formula	symmetry	system	theory	ionization energy [eV]	measured
dimagnesium carbide	Fm3̄m, no. 225	(1 1 0) slab, 11.5 Å thick film	HSE06 hybrid DFT	4.30	-
CdZn₄Se₄Te	I4̄m2, no. 119	(1 0 0) slab, 8.2 Å thick film	mBEEF	5.82	-
PdNiF6	R-3	(11-20) surface, 4.9 Å film	PBEsol+U	8.28	-
tin sesquiselenide	R3̄c, no. 167	(0001) slab, 13.0 Å thick film	r2SCAN meta-GGA	5.04	-
zinc bromide	I4̄2d, no. 122	(1 1 0) slab, 10.2 Å thick film	SOGGA	6.98	-
zinc selenide	P4₂/mnm, no. 136	(0 0 1) slab, 12.0 Å thick film	HSE06 hybrid DFT	6.34	ZnSe (phase not stated): ionisation energy = 6.82 eV (photothreshold)
γ-palladium(II) chloride	-	two-dimensional (2D) nanosheet, 4L	HSE06 hybrid DFT	7.59	-
CsHg₂GaSe₄	I222, no. 23	(0 1 0) slab, 12.4 Å thick film	HSE06 hybrid DFT	6.20	-
ScInS₃	-	two-dimensional (2D) nanosheet	SCAN	6.78	-
Ga5AlN3Sb3	Cm	(010) surface, 5.6 Å film	HSE06 hybrid DFT	5.33	-
CsNaPo	P4/nmm, no. 129	(1 0 0) slab, 10.7 Å thick film	DFT-LDA	3.43	-
Hf4S4Te3Se	-	sheet	HSE06 hybrid DFT	5.44	-